According to DFT (r2SCAN), LaRhPtSi2 (P4/nmm) has a density of states within about 0.2 eV of the Fermi level of 0.366 states/eV per atom, a shear modulus (Hill average) of 75.43 GPa, a Young's modulus (Hill average) of 194.4 GPa, an elastic constant C11 of 254.1 GPa, an elastic constant C12 of 97.16 GPa and an elastic constant C13 of 114.7 GPa.

According to DFT-PBEsol, Co7Ag (Fmm2, No. 42) (+3% biaxial strain in the (001) plane, other dimensions held) has a density of states within about 0.2 eV of the Fermi level of 1.030 states/eV per atom, a spin polarisation near the Fermi level of -69.70 %, a largest spin moment on one atom of 1.689 μB and a mean in-plane stress, positive in tension of 12.39 GPa.

At the mTASK level, AuIn2Bi (R3m, No. 160) shows a density of states within about 0.2 eV of the Fermi level of 0.341 states/eV per atom and a mean Fermi velocity of 9.993 10⁵ m/s.

According to DFT-PBEsol, WNi2 (I4/mmm) has a density of states within about 0.2 eV of the Fermi level of 0.602 states/eV per atom and a mean Fermi velocity of 1.861 10⁵ m/s.

According to LDA (VWN), Y2TeS (R-3m, No. 166) has a density of states within about 0.2 eV of the Fermi level of 0.369 states/eV per atom and a mean Fermi velocity of 3.812 10⁵ m/s.

At the DFT (LDA) level, RuNi3Al4 (P4/mmm) shows a density of states within about 0.2 eV of the Fermi level of 0.371 states/eV per atom.

According to vdW-DF-cx, Ru3Ni (Pmm2, No. 25) (+0.75% biaxial strain in the (001) plane) has a density of states within about 0.2 eV of the Fermi level of 1.023 states/eV per atom and a mean Fermi velocity of 3.539 10⁵ m/s.

At the hybrid DFT (HSE06) level, Rh5Al3 (Cmmm, No. 65) (-1% biaxial strain in the (010) plane) shows a density of states within about 0.2 eV of the Fermi level of 0.326 states/eV per atom, an energy relative to the unstrained cell of 3.514 meV/atom and a mean in-plane stress, positive in tension of -4.368 GPa.

According to DFT (r2SCAN), SrPt2Zn3 (P6/mmm, No. 191) has a density of states within about 0.2 eV of the Fermi level of 0.387 states/eV per atom.

According to hybrid DFT (HSE06), In4SnC2Se (P-6m2, No. 187) has a density of states within about 0.2 eV of the Fermi level of 0.120 states/eV per atom.

According to mBEEF, Hf2FeCo6 (C2/m, No. 12) has a density of states within about 0.2 eV of the Fermi level of 0.740 states/eV per atom, a spin polarisation near the Fermi level of -40.96 % and a largest spin moment on one atom of 2.364 μB.

At the vdW-DF2 level, YPd2Al (P63/mmc) shows a density of states within about 0.2 eV of the Fermi level of 0.545 states/eV per atom.

At the r2SCAN+rVV10 level, B2 NiHf shows a density of states within about 0.2 eV of the Fermi level of 0.816 states/eV per atom and a mean Fermi velocity of 5.056 10⁵ m/s.

According to rMS-RPBEl, V2Pt3Zn (P4/mmm, No. 123) (-1.6% biaxial strain in the (110) plane) has a density of states within about 0.2 eV of the Fermi level of 0.567 states/eV per atom.

According to DFT-PBEsol, RbPrSe2 (R-3m, No. 166) (remark: doubtful: the run may have ended in a false, metastable or unconverged electronic or spin state) has a density of states within about 0.2 eV of the Fermi level of 2.181 states/eV per atom, a mean Fermi velocity of 0.419 10⁵ m/s and a largest spin moment on one atom of 1.936 μB.

According to hybrid DFT (HSE06), Rh7Zn (Fm-3m, No. 225) (remark: doubtful: the k-mesh, or the interpolation on it, may be too coarse) has a density of states within about 0.2 eV of the Fermi level of 0.636 states/eV per atom.

At the DFT (r2SCAN) level, MgZnSn (P63/mmc, No. 194) (on the lattice of MgZnGe) shows a density of states within about 0.2 eV of the Fermi level of 0.184 states/eV per atom.

According to DFT-PBEsol, D019 V3Sn (P63/mmc) (-1.5% biaxial strain in the (0001) plane) has a density of states within about 0.2 eV of the Fermi level of 1.409 states/eV per atom, an energy relative to the unstrained cell of 6.451 meV/atom and a mean in-plane stress, positive in tension of -4.523 GPa.

At the DFT (r2SCAN) level, MgAg3 (Pmmn) shows a density of states within about 0.2 eV of the Fermi level of 0.256 states/eV per atom.

At the DFT-PBEsol level, Ta2Ir5Mn (Amm2) shows a density of states within about 0.2 eV of the Fermi level of 0.579 states/eV per atom, a spin polarisation near the Fermi level of -24.04 % and a largest spin moment on one atom of 2.221 μB.

According to hybrid DFT (HSE06), LuHgPb (P63/mmc, No. 194) has a density of states within about 0.2 eV of the Fermi level of 0.373 states/eV per atom.

According to mBEEF, TiWRuCo3 (R3m, No. 160) has a density of states within about 0.2 eV of the Fermi level of 0.970 states/eV per atom, a spin polarisation near the Fermi level of 6.80 % and a largest spin moment on one atom of 1.446 μB.

At the optPBE-vdW level, Ni6ZnIn (P-6m2, No. 187) (spins ferromagnetic) shows a density of states within about 0.2 eV of the Fermi level of 1.148 states/eV per atom, a spin polarisation near the Fermi level of -52.28 % and a largest spin moment on one atom of 0.296 μB.

According to LDA+SOC, Ni2SSe2 (R-3m, No. 166) (at 3 GPa) has a density of states within about 0.2 eV of the Fermi level of 0.594 states/eV per atom.